DFT results

Within rev-vdW-DF2, H2S on a (2×1)-O overlayer at threefold hollows on W(110), θ_O = 1/2 ML (coverage 0.88 per nm², intact) (remark: at best metastable, as a reacted form is lower in r2SCAN+rVV10) is found to have a shortest bond from adsorbate S to surface W of 2.58 Å.